{"compound": "SnB₂O₅", "space_group": "P2₁/c, monoclinic", "method": "r²SCAN", "ΔHf [eV atom⁻¹]": -2.21}
{"compound": "B3 MgTe", "method": "r²SCAN", "ΔHf [eV atom⁻¹]": -1.06, "measured": "MgTe (wurtzite, P63mc): formation enthalpy = -209.3 kJ/mol (298 K)"}
{"compound": "NaSb₂Te₂", "space_group": "R3̄m, rhombohedral", "method": "r2SCAN+rVV10", "ΔHf [eV atom⁻¹]": -0.38}
{"compound": "ThCu₂Sr₂S₅", "space_group": "C2/m, monoclinic", "method": "r²SCAN", "ΔHf [eV atom⁻¹]": -1.77}